Formula & System & Functional & Remark & Result \\
\hline
unsupported (100) nanosheet comprising 7 cationic layers of m-ZrO$_2$ (P21/c) & pristine surface & PBEsol on r2SCAN+rVV10 geometries & not checked against measurements & surface formation energy (mean of both faces) 1.8 J/m^2; total energy relative to the bulk m-phase (P21/c) 452.4 meV per cation; unsigned vacuum potential jump ΔV$_{vac}$ between opposite faces 0.25 eV \\
substrate-free Hf$_{0.5}$Zr$_{0.5}$O$_2$ film 5 cation layers thick, cut parallel to the (101) plane of the tetragonal P42/nmc crystal & 3.6 x 3.6 x 5.2 Å reference cell for hkl, interleaved Hf and Zr planes, top and bottom surfaces each with 4 HF adsorbed per 45 Å² cell & one-shot HSE06 on r2SCAN+rVV10 orbitals and geometries & not checked against measurements; it may have no barrier to the lower form; only metastable & surface formation energy (mean of both faces, relative to the crystal and free HF at 0 K) -0.9 J/m^2; relative energy ΔE taking the bulk m-phase (P21/c) and isolated HF at 0 K as zero -121.3 meV per cation; binding energy per adsorbed HF relative to the pristine film (negative for favorable binding) -1.448 eV \\